First-principles data

According to DFT-PBEsol, Ta2PtPd (Cmmm, orthorhombic) (+0.5% (001) biaxial strain) (remark: without LO-TO splitting) has a top optical phonon of 200 cm⁻¹.